DFT results

1. β-silicon triboride, N_Si, on the 8i (0.23, 0.25, 0.56) site: r2SCAN with HSE06 band edges (remark: further charges may be stable) number of unpaired electrons per defect of charge 0 1, number of unpaired electrons per defect of charge -1 0.00
2. lanthanum aluminate (LaAlO3) (Cmcm), Al_La, 8e (0.33, 0, 0): r2SCAN with HSE06 band edges number of unpaired electrons per defect of charge +1 1, number of unpaired electrons per defect of charge 0 0.00, number of unpaired electrons per defect of charge -1 1, number of unpaired electrons per defect of charge -2 0.00
3. barium monoferrite (BaFe2S4): r²SCAN E_form -1.16 eV atom⁻¹
4. Hg2Sr3 (P4/mbm), (100) surface plane, outermost layer half a plane of Sr, subsurface Hg: r²SCAN surface energy 0.50 J m-2
5. Gd2C2BrCl (Cm): r2SCAN+rVV10 shortest C–C bond length 1.33 Å, shortest Gd–C bond length 2.35 Å, shortest Gd–Cl bond length 2.77 Å, shortest Gd–Br bond length 2.90 Å
6. NdNi4Si (Cmmm), (010) surface, ending in Ni over 2 Ni: r²SCAN work function 4.90 eV
7. (Ag0.1Cu0.9)2ZnSnS4 (I-42m), disordered solid solution: HSE calculated band-gap bowing 0.40 eV
8. Bi2SiO5 (Cmc21), Sn on Bi's site: r2SCAN with HSE06 band edges (remark: further charges may be stable) 300 K emission peak width (FWHM) for capture of a VBM hole by the -1 charge state 0.64 eV
9. GaSe2 (P-1): HSE calculated monolayer bandgap Eg 1.73 eV
10. Ga3AlO6 (P-1), N on O's site, site 2i at 0.45 0.35 0.94: r2SCAN with HSE06 band edges (remark: further charges may be stable) ε(0/-) − Ev 1.93 eV, Ec − ε(0/-) 2.70 eV
11. C12H16CaK2N12O16 (C2/m), (11-1) surface plane, outermost layer H, subsurface O, from the bulk band edges: r2SCAN+rVV10 E_vac − E_CBM 1.75 eV
12. Fe5Si (P-3m1), (01-12) surface, ending in Fe5Si over Fe5Si: r²SCAN surface energy 2.28 J m-2
13. Zr2TiN (Immm), (001) surface, ending in Zr over TiN: r²SCAN direction-averaged surface stress (tensile positive) 1.9 N/m
14. Sm3Tl5 (Cmcm), (111) surface, ending in Tl over Tl and Sm: r²SCAN direction-averaged surface stress (tensile positive) 1.1 N/m
15. In2NTi6 (P-3m1), (10-11) surface plane, outermost layer 2 Ti, subsurface In: r²SCAN shift of the outer Ti atoms toward the vacuum, relative to the slab midplane -0.14 Å
16. BeSnAsP (I212121), (110) surface, ending in P over BeSn, from the bulk band edges: HSE E_vac − E_CBM 3.97 eV